Crystal & System & Theory & Remark & Hf 4f7/2 binding energy (referenced to the vacuum level of the adsorbate-free surface, calibrated to one measured line) [eV] \\
\hline
hydroxyl-covered monoclinic HfO2(-111) with OH densities of 2.3 nm⁻² (terminal) and 2.3 nm⁻² (bridging) & surface Hf atom (bonded to 6 O, and to Cl of the adsorbate; 1.6 Å below the adsorbate-free surface's top heavy atom; one of 2 alike) beside intact adsorbed SOCl2, 0.76 nm⁻² coverage & r2SCAN ΔSCF on r2SCAN+rVV10 geometries & its lab check passed, but had no case like this; partly dissociated, with a bond stretched by over 18%; its calibration, in a metal, may not carry over; at best metastable, as a reacted form is lower; less sure for a transition metal in a compound & 21.52 \\